First-principles data

ordered Ba₀.₅Sr₄.₅Be₂TiN₆ (space group P4/nmm, #129) by r²SCAN => bulk modulus 87 GPa